First-principles data

Crystal	Case	Method	Remark	Result
a shorted capacitor of wurtzite AlN (0001) between Au(111) electrodes	8 cation planes thick, fcc Au strained to fit the film, abrupt single-domain model	PBEsol on r²SCAN+rVV10 geometries	the same calculation in r2SCAN+rVV10 missed its lab check; the electrode is strained by up to 6.6%; includes any change in the interface's bonding	ferroelectric modulation of the electron barrier height (polarisation away from minus towards the electrode) 1.05 eV
(2×1) Ge(100) with one hydrogen atom chemisorbed on each atom of the surface dimers	etch step (*Ge)GeF3 + H2O(g) → *GeH + GeF3(OH)(g) (H2O breaking the last Ge-Ge back bond; once the site has reacted with 2 HF), 1.28 nm² surface cell	rev-vdW-DF2//r²SCAN+rVV10	not checked against measurements; may include the relief of strain in an etched pit	overall reaction energy (isolated reactants to isolated products) 0.70 eV; ΔE_rxn from isolated reactants to adsorbed products (before desorption) 0.30 eV; energy required to desorb the volatile reaction product 0.41 eV
gas-phase dissociative electron attachment e⁻ + IrMe(CO)2 → IrMe(CO)⁻ + CO	-	ωB97M-V//ωB97X-D3(BJ)	not checked against measurements	thermochemical threshold E_th(0 K) -0.27 eV
rearranged OH-terminated amorphous InGaZnO4 with 6.9 OH/nm² replaced by F	1.16 nm² surface cell	RPBE//r²SCAN+rVV10	one patch of a glass that a learned potential made	vacuum level shift relative to the unmodified surface, referenced to the electrostatic potential deep in the slab 1.68 eV
amorphous SiO2 with 4.1 OH/nm²	(cyclopentadienyl)tris(dimethylamido)hafnium adsorbed on a full inhibitor layer of benzotriazole (bound by benzotriazole + OH* → C6H4N3* + H2O; 2.1 per nm²), less one molecule per cell,, 1.45 nm² supercell	transition-state theory on HSE06-D3(BJ)//r²SCAN+rVV10	not checked against measurements; one patch of a glass that a learned potential made; the reference layer relaxed to a lower form; the slab has a lower form; with estimated vibrations	activation energy of non-dissociative desorption at 250 °C (Arrhenius) 0.90 eV; log10 k_des (k_des in s⁻¹) for desorption of the intact molecule at 150 °C 8.4; log10 k_des (k_des in s⁻¹) for desorption of the intact molecule at 250 °C 10.5; log10 k_des (k_des in s⁻¹) for desorption of the intact molecule at 350 °C 11.8
ClF3 precursor or reactant on an unpassivated α-Al2O3(0001) surface	coverage 0.73 per nm², reacted: split into F2Cl (on Al) and F (on Al), 1 Cl-F bond opened	rev-vdW-DF2//r²SCAN+rVV10	not checked against measurements; other products may be lower	reactive adsorption energy E_ads vs. gas-phase adsorbate (more negative = stronger binding) -4.62 eV
the gas-phase ion-pair formation e⁻ + AlH2(hmds) → AlH(hmds)⁺ (rearranged) + H⁻ + e⁻	hmds: bis(trimethylsilyl)amido	B2GP-PLYP-D3(BJ)//ωB97X-D3(BJ)	not checked against measurements	thermochemical threshold E_th(0 K) 8.63 eV
an isolated pair of neutral Li and Si atoms	lowest electronic state found, relative to the separate atoms	scalar-relativistic Hartree-Fock	not checked against measurements	pair potential V(r) at r = 0.25 Å 699.9 eV; pair potential V(r) at r = 0.3 Å 503.7 eV; pair potential V(r) at r = 0.35 Å 374.5 eV; pair potential V(r) at r = 0.4 Å 279.6 eV; pair potential V(r) at r = 0.45 Å 209.7 eV; pair potential V(r) at r = 0.5 Å 158.3 eV